Computed values

r2SCAN meta-GGA predicts that iron telluride [Fm3̄m, no. 225] (remark: not the ground state; doubtful: the run may have ended in a false, metastable or unconverged electronic or spin state; without LO-TO splitting) has a highest zone-center phonon of 124 cm⁻¹.